Computed values

ZnGaInO4 (space group P2/m), oxygen divacancy (VO–VO), with its cations ordered, on the O site with 1 Ga + 3 In neighbours at a mean 2.15 Å and the O site with 1 Ga + 3 In neighbours at a mean 2.15 Å, net spin 1 μB at charge +3 and 0 μB at charge +2; HISS (remark: one charge is never the lowest (negative U); an unsure charge correction; this method missed its lab check); (3+/2+) defect level above the top of the valence band: 2.07 eV; (3+/2+) defect level below the bottom of the conduction band: 1.98 eV
cubic TiSrO3, interstitial Ta atom (Ta_{i}); DD-RSH-CAM (remark: a lower state may be missing; spin-orbit coupling matters here, and is left out; less sure for a partly filled d or f shell; a charge may not be stable; this method missed its lab check); (4+/3+) defect level above the top of the valence band: 3.87 eV; (4+/3+) defect level below the bottom of the conduction band: 0.40 eV